Calculated properties

## orthorhombic Pb3Ge5 in Pmm2
WC results
remark: doubtful: it includes the strain energy of another functional's geometry
ΔEf: 0.2 eV per atom

## rhombohedral WB2 in R-3m
BEEF-vdW results
ΔEf: -0.3 eV per atom

## rhombohedral Hf2CCd in R3m
LDA results
ΔEf: -0.6 eV per atom

## orthorhombic LaZrC in Pmmn
optB88-vdW results
ΔEf: -0.5 eV per atom

## tetragonal LaScIr in P4/nmm
vdW-DF2 results
ΔEf: -0.8 eV per atom

## orthorhombic Y2InGa in Amm2
HSE06 results
remark: doubtful: it includes the strain energy of another functional's geometry
ΔEf: -0.7 eV per atom

## Au6ZnCu2 in P-1
r²SCAN results
ΔEf: -0.1 eV per atom

## monoclinic Hf3ZrB4 in Cm
PBEsol results
ΔEf: -0.8 eV per atom

## orthorhombic BiPO4 in Cmcm
LDA results
ΔEf: -2.3 eV per atom
measured: BiPO4 (monoclinic, P21/c): formation enthalpy -1173 kJ/mol

## orthorhombic ZnTaPt2 in Pmm2
PET-OMAD-S (machine-learned potential) results
ΔEf: -0.5 eV per atom

## AgGa4AlSe8 in P-42m
r2SCAN+SOC results
ΔEf: -0.7 eV per atom

## Co2ZnGe2 in P-3m1
HSE06 results
ΔEf: 0.1 eV per atom

## monoclinic RbKAuAs in P2_1/m
SG4 results
remark: doubtful: it includes the strain energy of another functional's geometry
ΔEf: -0.4 eV per atom

## cubic SnY3C in Pm-3m
MACE-MPA-0 (machine-learned potential) results
ΔEf: -0.7 eV per atom

## Ge7Si in P-43m
r²SCAN results
ΔEf: 0.0 eV per atom

## monoclinic GaAlB2As3P in Pm
PET-OMat-S (machine-learned potential) results
ΔEf: -0.1 eV per atom